Computed values

Bi4 Ge1 S7 in Cm, p-type conduction by r²SCAN + spin-orbit coupling (remark: The undoped crystal's own electrons and holes change the coefficient by 10 μV/K or more up to 10¹⁹ per cm³ at 600 K and up to 10²⁰ at 900 K, and the second set's often at heavier doping and lower temperature too. Those values, of which some even have their sign reversed, hang on the gap, and on giving electrons and holes the same relaxation time. r2SCAN usually makes a gap too narrow. HSE06 gives these bands a gap of 0.56 eV) -> S (600 K, doping 1e+18 cm⁻³) -108 μV K⁻¹, S (600 K, doping 1e+19 cm⁻³) 313 μV K⁻¹, S (600 K, doping 1e+20 cm⁻³) 285 μV K⁻¹, S (600 K, doping 1e+21 cm⁻³) 100 μV K⁻¹
paralaurionite (lead hydroxide chloride), p-type conduction by r²SCAN + spin-orbit coupling -> S (600 K, doping 1e+18 cm⁻³) 683 μV K⁻¹, S (600 K, doping 1e+19 cm⁻³) 484 μV K⁻¹, S (600 K, doping 1e+20 cm⁻³) 288 μV K⁻¹, S (600 K, doping 1e+21 cm⁻³) 106 μV K⁻¹
F7 Ge1 Y1 in P2$_1$, p-type conduction by HSE06 + spin-orbit coupling (remark: The holes are so heavy that they may hop rather than move in bands, which the calculation assumes) -> S (600 K, doping 1e+18 cm⁻³) 819 μV K⁻¹, S (600 K, doping 1e+19 cm⁻³) 621 μV K⁻¹, S (600 K, doping 1e+20 cm⁻³) 422 μV K⁻¹, S (600 K, doping 1e+21 cm⁻³) 223 μV K⁻¹
lanthanum tantalum oxynitride in Fmmm, conduction electrons by r²SCAN + spin-orbit coupling (remark: The undoped crystal's own electrons and holes change the coefficient by 10 μV/K or more up to 10¹⁸ per cm³ at 900 K, and the second set's often at heavier doping and lower temperature too. Those values hang on the gap, and on giving electrons and holes the same relaxation time. r2SCAN usually makes a gap too narrow. HSE06 gives these bands a gap of 1.60 eV) -> S (600 K, doping 1e+18 cm⁻³) -625 μV K⁻¹, S (600 K, doping 1e+19 cm⁻³) -428 μV K⁻¹, S (600 K, doping 1e+20 cm⁻³) -235 μV K⁻¹, S (600 K, doping 1e+21 cm⁻³) -77 μV K⁻¹
O11 Sn4 Sr4 in Pm, conduction electrons by r²SCAN + spin-orbit coupling (remark: The undoped crystal's own electrons and holes change the coefficient by 10 μV/K or more up to 10¹⁹ per cm³ at 600 K and up to 10¹⁹ at 900 K, and the second set's often at heavier doping and lower temperature too. Those values hang on the gap, and on giving electrons and holes the same relaxation time. r2SCAN usually makes a gap too narrow. HSE06 gives these bands a gap of 0.64 eV) -> S (600 K, doping 1e+18 cm⁻³) -217 μV K⁻¹, S (600 K, doping 1e+19 cm⁻³) -250 μV K⁻¹, S (600 K, doping 1e+20 cm⁻³) -103 μV K⁻¹
collinsite (Ca$_2$Mg(PO$_4$)$_2$·2H$_2$O), p-type conduction by r²SCAN + spin-orbit coupling -> S (600 K, doping 1e+18 cm⁻³) 752 μV K⁻¹, S (600 K, doping 1e+19 cm⁻³) 554 μV K⁻¹, S (600 K, doping 1e+20 cm⁻³) 357 μV K⁻¹, S (600 K, doping 1e+21 cm⁻³) 170 μV K⁻¹
orthorhombic germanium(IV) sulfide in Fdd2, conduction electrons by HSE06 + spin-orbit coupling -> S (600 K, doping 1e+18 cm⁻³) -698 μV K⁻¹, S (600 K, doping 1e+19 cm⁻³) -499 μV K⁻¹, S (600 K, doping 1e+20 cm⁻³) -302 μV K⁻¹, S (600 K, doping 1e+21 cm⁻³) -123 μV K⁻¹
tetragonal yttrium oxyfluoride, p-type conduction by r²SCAN + spin-orbit coupling -> S (600 K, doping 1e+18 cm⁻³) 839 μV K⁻¹, S (600 K, doping 1e+19 cm⁻³) 641 μV K⁻¹, S (600 K, doping 1e+20 cm⁻³) 442 μV K⁻¹, S (600 K, doping 1e+21 cm⁻³) 244 μV K⁻¹
C4 K3 N4 O2 Re1 in P-1, p-type conduction by HSE06 + spin-orbit coupling (remark: The holes are so heavy that they may hop rather than move in bands, which the calculation assumes) -> S (600 K, doping 1e+18 cm⁻³) 774 μV K⁻¹, S (600 K, doping 1e+19 cm⁻³) 576 μV K⁻¹, S (600 K, doping 1e+20 cm⁻³) 376 μV K⁻¹, S (600 K, doping 1e+21 cm⁻³) 168 μV K⁻¹
Cu1 Pt2 S4 in P2/m, p-type conduction by HSE06 + spin-orbit coupling -> S (600 K, doping 1e+18 cm⁻³) 699 μV K⁻¹, S (600 K, doping 1e+19 cm⁻³) 501 μV K⁻¹, S (600 K, doping 1e+20 cm⁻³) 306 μV K⁻¹, S (600 K, doping 1e+21 cm⁻³) 111 μV K⁻¹
Ge1 Hf3 O8 in P-43m, p-type conduction by r²SCAN + spin-orbit coupling (remark: The holes are so heavy that they may hop rather than move in bands, which the calculation assumes) -> S (600 K, doping 1e+18 cm⁻³) 896 μV K⁻¹, S (600 K, doping 1e+19 cm⁻³) 697 μV K⁻¹, S (600 K, doping 1e+20 cm⁻³) 499 μV K⁻¹, S (600 K, doping 1e+21 cm⁻³) 299 μV K⁻¹
1T-hafnium diselenide, p-type conduction by r²SCAN + spin-orbit coupling (remark: The undoped crystal's own electrons and holes change the coefficient by 10 μV/K or more up to 10¹⁸ per cm³ at 600 K and up to 10¹⁹ at 900 K, and the second set's often at heavier doping and lower temperature too. Those values hang on the gap, and on giving electrons and holes the same relaxation time. r2SCAN usually makes a gap too narrow. HSE06 gives these bands a gap of 0.96 eV) -> S (600 K, doping 1e+18 cm⁻³) 517 μV K⁻¹, S (600 K, doping 1e+19 cm⁻³) 380 μV K⁻¹, S (600 K, doping 1e+20 cm⁻³) 197 μV K⁻¹, S (600 K, doping 1e+21 cm⁻³) 62 μV K⁻¹
beta-tin(II) fluoride, p-type conduction by HSE06 + spin-orbit coupling -> S (600 K, doping 1e+18 cm⁻³) 620 μV K⁻¹, S (600 K, doping 1e+19 cm⁻³) 422 μV K⁻¹, S (600 K, doping 1e+20 cm⁻³) 231 μV K⁻¹, S (600 K, doping 1e+21 cm⁻³) 80 μV K⁻¹
Ba1 O12 Sr3 Ti4 in I4mm, conduction electrons by r²SCAN + spin-orbit coupling -> S (600 K, doping 1e+18 cm⁻³) -629 μV K⁻¹, S (600 K, doping 1e+19 cm⁻³) -432 μV K⁻¹, S (600 K, doping 1e+20 cm⁻³) -244 μV K⁻¹, S (600 K, doping 1e+21 cm⁻³) -112 μV K⁻¹
ammonium metaarsenite in P2$_1$/c, conduction electrons by r²SCAN + spin-orbit coupling -> S (600 K, doping 1e+18 cm⁻³) -723 μV K⁻¹, S (600 K, doping 1e+19 cm⁻³) -525 μV K⁻¹, S (600 K, doping 1e+20 cm⁻³) -329 μV K⁻¹, S (600 K, doping 1e+21 cm⁻³) -149 μV K⁻¹
In3GaO6 in Ia-3, electrons by r²SCAN + spin-orbit coupling -> S (600 K, doping 1e+18 cm⁻³) -385 μV K⁻¹, S (600 K, doping 1e+19 cm⁻³) -197 μV K⁻¹, S (600 K, doping 1e+20 cm⁻³) -63 μV K⁻¹
BiInSe2 in R3m, electrons by HSE06 + spin-orbit coupling -> S (600 K, doping 1e+18 cm⁻³) -50 μV K⁻¹, S (600 K, doping 1e+19 cm⁻³) -194 μV K⁻¹, S (600 K, doping 1e+20 cm⁻³) -123 μV K⁻¹, S (600 K, doping 1e+21 cm⁻³) -68 μV K⁻¹
sodium hexathiohypodiphosphate in C2/m, p-type conduction by r²SCAN + spin-orbit coupling -> S (600 K, doping 1e+18 cm⁻³) 705 μV K⁻¹, S (600 K, doping 1e+19 cm⁻³) 507 μV K⁻¹, S (600 K, doping 1e+20 cm⁻³) 310 μV K⁻¹, S (600 K, doping 1e+21 cm⁻³) 124 μV K⁻¹
B4 Re1 Th1 in Cmmm, conduction electrons by r²SCAN + spin-orbit coupling (remark: The undoped crystal's own electrons and holes change the coefficient by 10 μV/K or more up to 10²¹ per cm³ at 300 K, up to 10²¹ at 600 K and up to 10²¹ at 900 K, and the second set's often at heavier doping and lower temperature too. Those values hang on the overlap, and on giving electrons and holes the same relaxation time. r2SCAN can close a real gap. HSE06 gives these bands no gap) -> S (600 K, doping 1e+18 cm⁻³) -10 μV K⁻¹, S (600 K, doping 1e+19 cm⁻³) -10 μV K⁻¹, S (600 K, doping 1e+20 cm⁻³) -10 μV K⁻¹, S (600 K, doping 1e+21 cm⁻³) -7 μV K⁻¹
Hf3 O8 Sn1 in P2, conduction electrons by HSE06 + spin-orbit coupling -> S (600 K, doping 1e+18 cm⁻³) -600 μV K⁻¹, S (600 K, doping 1e+19 cm⁻³) -403 μV K⁻¹, S (600 K, doping 1e+20 cm⁻³) -215 μV K⁻¹, S (600 K, doping 1e+21 cm⁻³) -83 μV K⁻¹
F6 Ge2 Zn1 in C2/c, conduction electrons by r²SCAN + spin-orbit coupling -> S (600 K, doping 1e+18 cm⁻³) -788 μV K⁻¹, S (600 K, doping 1e+19 cm⁻³) -590 μV K⁻¹, S (600 K, doping 1e+20 cm⁻³) -391 μV K⁻¹, S (600 K, doping 1e+21 cm⁻³) -194 μV K⁻¹
β-disodium disulfide, p-type conduction by HSE06 + spin-orbit coupling -> S (600 K, doping 1e+18 cm⁻³) 765 μV K⁻¹, S (600 K, doping 1e+19 cm⁻³) 567 μV K⁻¹, S (600 K, doping 1e+20 cm⁻³) 370 μV K⁻¹, S (600 K, doping 1e+21 cm⁻³) 183 μV K⁻¹
Na3AlH6 in P21/c, holes by HSE06 + spin-orbit coupling -> S (600 K, doping 1e+18 cm⁻³) 680 μV K⁻¹, S (600 K, doping 1e+19 cm⁻³) 482 μV K⁻¹, S (600 K, doping 1e+20 cm⁻³) 286 μV K⁻¹, S (600 K, doping 1e+21 cm⁻³) 114 μV K⁻¹
Al8 C7 Zr1 in R-3m, p-type conduction by r²SCAN + spin-orbit coupling (remark: The undoped crystal's own electrons and holes change the coefficient by 10 μV/K or more up to 10²⁰ per cm³ at 300 K, up to 10²¹ at 600 K and up to 10²¹ at 900 K, and the second set's often at heavier doping and lower temperature too. Those values, of which some even have their sign reversed, hang on the overlap, and on giving electrons and holes the same relaxation time. r2SCAN can close a real gap. HSE06 gives these bands a gap of 0.30 eV) -> S (600 K, doping 1e+18 cm⁻³) -67 μV K⁻¹, S (600 K, doping 1e+19 cm⁻³) -65 μV K⁻¹, S (600 K, doping 1e+20 cm⁻³) -48 μV K⁻¹, S (600 K, doping 1e+21 cm⁻³) 91 μV K⁻¹
B2 O6 Sc1 Y1 in R-3, p-type conduction by HSE06 + spin-orbit coupling -> S (600 K, doping 1e+18 cm⁻³) 809 μV K⁻¹, S (600 K, doping 1e+19 cm⁻³) 610 μV K⁻¹, S (600 K, doping 1e+20 cm⁻³) 413 μV K⁻¹, S (600 K, doping 1e+21 cm⁻³) 219 μV K⁻¹
MgZn3S4 in P-43m, holes by HSE06 + spin-orbit coupling -> S (600 K, doping 1e+18 cm⁻³) 702 μV K⁻¹, S (600 K, doping 1e+19 cm⁻³) 504 μV K⁻¹, S (600 K, doping 1e+20 cm⁻³) 310 μV K⁻¹, S (600 K, doping 1e+21 cm⁻³) 137 μV K⁻¹
aluminium vanadate in C222$_1$, p-type conduction by HSE06 + spin-orbit coupling -> S (600 K, doping 1e+18 cm⁻³) 819 μV K⁻¹, S (600 K, doping 1e+19 cm⁻³) 621 μV K⁻¹, S (600 K, doping 1e+20 cm⁻³) 422 μV K⁻¹, S (600 K, doping 1e+21 cm⁻³) 223 μV K⁻¹
Ag3 La1 Se3 in R-3, p-type conduction by HSE06 + spin-orbit coupling -> S (600 K, doping 1e+18 cm⁻³) 572 μV K⁻¹, S (600 K, doping 1e+19 cm⁻³) 379 μV K⁻¹, S (600 K, doping 1e+20 cm⁻³) 222 μV K⁻¹, S (600 K, doping 1e+21 cm⁻³) 102 μV K⁻¹
Al1 Cu1 Mg14 O16 in Pmmm, p-type conduction by HSE06 + spin-orbit coupling -> S (600 K, doping 1e+18 cm⁻³) 717 μV K⁻¹, S (600 K, doping 1e+19 cm⁻³) 518 μV K⁻¹, S (600 K, doping 1e+20 cm⁻³) 319 μV K⁻¹, S (600 K, doping 1e+21 cm⁻³) 108 μV K⁻¹
Ag2 Cd1 O4 in I4$_1$/amd, conduction electrons by r²SCAN + spin-orbit coupling (remark: The undoped crystal's own electrons and holes change the coefficient by 10 μV/K or more up to 10¹⁸ per cm³ at 600 K and up to 10¹⁹ at 900 K, and the second set's often at heavier doping and lower temperature too. Those values hang on the gap, and on giving electrons and holes the same relaxation time. r2SCAN usually makes a gap too narrow. HSE06 gives these bands a gap of 1.99 eV) -> S (600 K, doping 1e+18 cm⁻³) -661 μV K⁻¹, S (600 K, doping 1e+19 cm⁻³) -526 μV K⁻¹, S (600 K, doping 1e+20 cm⁻³) -329 μV K⁻¹, S (600 K, doping 1e+21 cm⁻³) -139 μV K⁻¹
monoclinic Ba$_2$BiTaO$_6$, p-type conduction by HSE06 + spin-orbit coupling -> S (600 K, doping 1e+18 cm⁻³) 588 μV K⁻¹, S (600 K, doping 1e+19 cm⁻³) 391 μV K⁻¹, S (600 K, doping 1e+20 cm⁻³) 206 μV K⁻¹, S (600 K, doping 1e+21 cm⁻³) 79 μV K⁻¹
Ba1 O6 Ta1 V1 in P3, p-type conduction by HSE06 + spin-orbit coupling -> S (600 K, doping 1e+18 cm⁻³) 772 μV K⁻¹, S (600 K, doping 1e+19 cm⁻³) 574 μV K⁻¹, S (600 K, doping 1e+20 cm⁻³) 380 μV K⁻¹, S (600 K, doping 1e+21 cm⁻³) 207 μV K⁻¹